Simulation summary

1. aluminium nitride, Y_Al–Hf_Al pair, charge 0, spin 1/2, about C1 symmetry, nucleus: N with 3 Al at 1.87 to 1.89 Å and 1 Hf at 2.10 Å, 2.1 Å from the atom with the most spin: HSE06 principal ¹⁴N hyperfine value (smallest in size) 9.72 MHz, principal ¹⁴N hyperfine value (middle in size) 9.82 MHz, principal ¹⁴N hyperfine value (largest in size) 14.6 MHz, core-polarization part of the isotropic ¹⁴N hyperfine coupling -1.22 MHz
2. gallium(III) nitride, Pt_Ga, charge +2, spin 1/2, about Cs symmetry, nucleus: N with 1 Pt at 1.96 Å and 3 Ga at 2.01 to 2.03 Å, 1.96 Å from the atom with the most spin: HSE06 principal ¹⁴N hyperfine value (smallest in size) -0.86 MHz, principal ¹⁴N hyperfine value (middle in size) -2.27 MHz, principal ¹⁴N hyperfine value (largest in size) 9.28 MHz, core-polarization part of the isotropic ¹⁴N hyperfine coupling -3.12 MHz